Calculated properties

* HfMoCN (P3m1): DFT-LDA elastic stiffness coefficient c13 135.1 GPa, elastic stiffness coefficient c33 809.6 GPa, elastic stiffness coefficient c44 160.2 GPa
* ZrSeF2 (P4/mmm): HSE06 hybrid DFT computed largest spacing between adjacent energy levels near the Fermi level 1.380 eV, computed occupied-unoccupied gap 1.380 eV